Q: What does rev-vdW-DF2 give for Ni(CH2CHCH2)2 adsorbed on Ni-terminated δ-Ni2Si(100) (axes b < a < c) precovered with 22.9 Ni per nm² (surface cell area 1.05 nm²) (remark: close to its periodic image, so may depend on the cell's size; an adsorbed state may be short-lived)?
A: The d_min(Ni_ads-Ni_surf) is 2.37 Å, the minimum bond length from adsorbed-species carbon to surface nickel is 1.95 Å, the max. C-C bond length (adsorbate) is 1.47 Å and the d_max(Ni-C) within the adsorbate is 2.28 Å.